Simulation summary

Task: estimate the DFT (r2SCAN) result for a neutral H interstitial in Mg3Au2Zn2 in Cmmm (28-atom cell) (remark: doubtful).
Answer: density of states within about 0.4 eV of the Fermi level 0.242 states/eV per atom

Q: What does DFT (LDA) give for Sb substituting for Te in Pt2Se3Te in Pm (1 in 4)?
A: The density of states within about 0.4 eV of the Fermi level is 0.296 states/eV per atom.

Task: estimate the DFT (r2SCAN) result for Sc3RhNi2Si3 in Amm2.
Answer: density of states within about 0.4 eV of the Fermi level 0.475 states/eV per atom

Task: estimate the hybrid DFT (HSE06) result for Ag on the vanadium site (Ag_{V}) (6-fold site) in vanadium boride (V3B2) in P4/mbm (site fraction 1/18).
Answer: density of states within about 0.4 eV of the Fermi level 0.285 states/eV per atom

Task: estimate the DFT (LDA) result for Ti on the Sc site (Ti_{Sc}) in Sc-Ni-Zn compound Sc2Ni3Zn in P6_3/mmc (site fraction 1/12).
Answer: density of states within about 0.4 eV of the Fermi level 0.734 states/eV per atom

Task: estimate the DFT (LDA) result for Sn on the Bi site (Sn_{Bi}) in Zr-Fe-Bi compound Zr6FeBi2 in P31m (site fraction 1/6) (remark: doubtful: the cells may differ in a second way, such as a distortion that only some of them made, so their differences needn't come from the stated change).
Answer: density of states within about 0.4 eV of the Fermi level 0.998 states/eV per atom

Q: What does DFT (r2SCAN) give for FeMn5Pt4 in Amm2?
A: The density of states within about 0.4 eV of the Fermi level is 0.561 states/eV per atom, the spin polarisation near the Fermi level is -20.86 % and the largest spin moment on one atom is 4.161 μB.

Q: What does DFT (r2SCAN) give for a neutral N interstitial in Ir2NiCu2Al3 in Cmm2 (32-atom cell)?
A: The density of states within about 0.4 eV of the Fermi level is 0.464 states/eV per atom.

Task: estimate the hybrid DFT (HSE06) result for a neutral In vacancy (V_{In}) (next to 1 N) in As2Ga3In3N4 in Cm (36-atom supercell).
Answer: density of states within about 0.4 eV of the Fermi level 0.061 states/eV per atom

Task: estimate the r2SCAN-L result for Ta on the Zr site (Ta_{Zr}) (site 1 of 2) in Hf-Zr-In compound HfZr6In in P-6m2 (16.7% Ta-doped).
Answer: density of states within about 0.4 eV of the Fermi level 1.021 states/eV per atom

Task: estimate the HSE12s result for Cd on the Al site (Cd_{Al}) in AlCNb2 MAX phase in P6_3/mmc (25% Cd-doped).
Answer: density of states within about 0.4 eV of the Fermi level 0.337 states/eV per atom

Q: What does DFT (PBEsol) give for Ga substituting for Sn (next to 2 Ag, 6 Cu and 4 Ni) in Ni4AgCu4Sn3 in Cm (1 in 9)?
A: The density of states within about 0.4 eV of the Fermi level is 0.499 states/eV per atom.

Q: What does HISS give for B7CSc4 in P6/mmm (well-separated dopants)?
A: The density of states within about 0.4 eV of the Fermi level is 0.208 states/eV per atom.

Q: What does DFT (PBEsol) give for CLa3Sb in Pm-3m?
A: The density of states within about 0.4 eV of the Fermi level is 0.716 states/eV per atom.

Task: estimate the r2SCAN+SOC result for V substituting for Mo (site 3 of 3) in HfMoN2 in P312 (1 in 9).
Answer: density of states within about 0.4 eV of the Fermi level 0.333 states/eV per atom

Q: What does HISS give for Hf2S4Te2Zr in P3m1?
A: The density of states within about 0.4 eV of the Fermi level is 0.112 states/eV per atom.